When BiZrBaNaO6 [F-43m] is calculated with PBE0@PBE, the calculated bandgap energy is 3.8 eV.
When MgGeTi2O6 [R3] is calculated with HSE06, the calculated bandgap energy is 2.5 eV.
When InAl5As3P3 [P1] (+3.6% uniaxial strain parallel to [100]) is calculated with PBE0@PBE, the calculated bandgap energy is 2.6 eV.
We ran HSE06@PBE on GeSSe [I2_12_12_1] and found that its calculated bandgap energy is 2.8 eV.
We ran optB88-vdW on tantalum niobium oxide (TaNbO5) [Pmn2_1] (-3% isotropic strain within the (001) plane) and found that its calculated bandgap energy is 2.0 eV.
We ran HSE06@PBE on ordered Ge0.25Si0.75O2 [Cmmm] (-0.8% isotropic strain within the (001) plane) and found that its calculated bandgap energy is 6.0 eV.
We ran rev-vdW-DF2+U on Sc2CrFeO6 [R3] and found that its calculated bandgap energy is 2.0 eV.
When MgCdSe2 [I-42d] is calculated with PBEsol+D3, the calculated bandgap energy is 1.6 eV.